Calculated properties

Within evGW0@PBEsol, Zn3P2O8 in P-1 (-2.25% uniaxial strain along [010], other dimensions held) (remark: doubtful: the pseudopotential, basis or grid may have caused an error) is found to have a calculated minimum direct band gap of 6.506 eV. Within LDA, Sr3Ga3Ge2TaO14 in No. 150 is found to have a calculated minimum direct band gap of 3.567 eV. Within HSE06, SrPbHf2O6 in Imm2 (-0.75% biaxial strain in the (100) plane) is found to have a calculated minimum direct band gap of 4.876 eV, a median of the optical transition energies of 8.994 eV, an energy relative to the unstrained structure of 1.874 meV atom⁻¹ and a mean in-plane normal stress in the tension-positive convention of -2.700 GPa. Within rVV10, C10H24P2O4 in No. 12 (-1% uniaxial strain along [001]) is found to have a calculated minimum direct band gap of 3.241 eV. C14H14N4O6 in No. 2 was studied in rVV10, where its calculated minimum direct band gap equals 1.850 eV. AgAlTe2 in I-42d (-1.5% biaxial strain in the (100) plane) was studied in HSE06, where its calculated minimum direct band gap equals 2.113 eV, its mh* (harmonic average over directions) equals 0.330 mₑ, its energy relative to the unstrained structure equals 2.397 meV atom⁻¹ and its mean in-plane normal stress in the tension-positive convention equals -0.826 GPa. Experimentally, unstrained AgAlTe2 (chalcopyrite, I-42d) has a band gap of 2.35 eV. Within TPSS, Cu2BaO2 in No. 141 (+2% biaxial strain in the (001) plane) is found to have a calculated minimum direct band gap of 1.220 eV. ordered GaP0.875Sb0.125 in No. 121 (+1.6% biaxial strain in the (001) plane, other dimensions held) was studied in TPSS, where its calculated minimum direct band gap equals 1.157 eV. Al2TeSe4 in C2/m (on the lattice of Ga2TeSe4) was studied in HSE06+D3, where its calculated minimum direct band gap equals 2.375 eV and its mh* (harmonic average over directions) equals 0.736 mₑ. Bi2Si3O9 in No. 176 (at 2 GPa) was studied in DD-RSH-CAM, where its calculated minimum direct band gap equals 6.394 eV. Within CAM-B3LYP, Lu2S3 in No. 62 (on the lattice of Sb2S3) is found to have a calculated minimum direct band gap of 5.412 eV and a median of the optical transition energies of 9.111 eV. Within HSE06, Ba2TiO4 in I4/mmm is found to have a calculated minimum direct band gap of 3.489 eV and a mh* (harmonic average over directions) of 1.228 mₑ. PtSCl2 in P-1 (+2.4% biaxial strain in the (100) plane) was studied in HSE06, where its calculated minimum direct band gap equals 2.883 eV. Within PBEsol, Sn2CdMgSb4 in No. 82 (on the lattice of MgZnSn2Sb4) is found to have a calculated minimum direct band gap of 0.174 eV. Within HSE06, InYBi2O6 in No. 7 is found to have a calculated minimum direct band gap of 4.362 eV. Within RS-DDH, CO2 in No. 167 (at 0.5 GPa) is found to have a calculated minimum direct band gap of 11.70 eV. Within optPBE-vdW, ZrS2O6 in No. 164 is found to have a calculated minimum direct band gap of 3.819 eV. Within HSE06, Zn5SrP4 in No. 164 (remark: doubtful) is found to have a calculated minimum direct band gap of 1.432 eV. In4Y2O9 in No. 8 was studied in r2SCAN, where its calculated minimum direct band gap equals 2.263 eV. Within r2SCANh, MgCd3Te4 in P-4m2 is found to have a calculated minimum direct band gap of 2.149 eV. Within HSE06, Pb3O4 in No. 55 (+1% biaxial strain in the (001) plane, other dimensions held) is found to have a calculated minimum direct band gap of 2.661 eV, a mh* (harmonic average over directions) of 0.730 mₑ, an energy relative to the unstrained structure of 0.759 meV atom⁻¹ and a mean in-plane normal stress in the tension-positive convention of 0.684 GPa. Within HISS, C18H10Se4 in No. 2 is found to have a calculated minimum direct band gap of 1.420 eV and a mh* (harmonic average over directions) of 0.668 mₑ. Cs2HgTe2 in C2/m was studied in AM05, where its calculated minimum direct band gap equals 1.717 eV. Within HISS, AsSF in No. 4 is found to have a calculated minimum direct band gap of 3.465 eV and a mh* (harmonic average over directions) of 1.025 mₑ. Within HSE06+D3(BJ), C16H4I4N4 in No. 2 (at 1.5 GPa) is found to have a calculated minimum direct band gap of 1.877 eV. AgGaSe2O8 in C2/m was studied in HLE17, where its calculated minimum direct band gap equals 2.566 eV. AuNCO in No. 63 was studied in optB86b-vdW+U, where its calculated minimum direct band gap equals 1.505 eV. Within HSE06, SrB2PbO6 in No. 148 (+3% biaxial strain in the (0001) plane) is found to have a calculated minimum direct band gap of 4.127 eV, an energy relative to the unstrained structure of 14.00 meV atom⁻¹ and a mean in-plane normal stress in the tension-positive convention of 6.077 GPa. LaYScAlO6 in R3 (-0.5% uniaxial strain along [11-20]) was studied in PBEsol, where its calculated minimum direct band gap equals 4.434 eV. Within HSE06, Sc6WO12 in R-3 (+2.4% biaxial strain in the (0001) plane, other dimensions held) is found to have a calculated minimum direct band gap of 4.723 eV and a mean in-plane normal stress in the tension-positive convention of 8.680 GPa. Within HSE06, In2SrBa2As4 in No. 12 (+2.4% biaxial strain in the (001) plane) is found to have a calculated minimum direct band gap of 0.630 eV, an energy relative to the unstrained structure of 8.566 meV atom⁻¹ and a mean in-plane normal stress in the tension-positive convention of 1.854 GPa. tetragonal perovskite NbKO3 (+2% biaxial strain in the (110) plane, other dimensions held) was studied in HSE06, where its calculated minimum direct band gap equals 3.735 eV, its energy relative to the unstrained structure equals 8.002 meV atom⁻¹ and its mean in-plane normal stress in the tension-positive convention equals 5.100 GPa.